PBEsol ΔSCF on r²SCAN+rVV10 geometries run on bare amorphous Al2O3, Cl atom (bonded to Al of the surface) of reacted AlMe2Cl (split into C2H6Al (on Al and O) and Cl (on Al)), coverage 0.90 per nm² (remark: not checked against measurements; one small patch, and a learned potential made the glass; other products may be lower) finished: core-level Cl 2p3/2 binding-energy shift (relative to Cl bonded to Al in gaseous AlMe2Cl) = -1.01 eV